DFT results

PBE0 run on HfMnIrSn in F-43m finished: cell volume per atom = 16 A^3/atom
r2SCAN run on Al4Ga2As5P in P3m1 finished: cell volume per atom = 22 A^3/atom